Computed values

Formula & Symmetry & Method & Remark & Alloy formation enthalpy from the C2/c parent compounds YNbO$_{4}$ and AlNbO$_{4}$ [meV atom⁻¹] \\
\hline
monoclinic Nb$_{2}$AlYO$_{8}$ & C2 & vdW-DF-cx & doubtful: the cell and its end members may not have kept one structure & 74.28 \\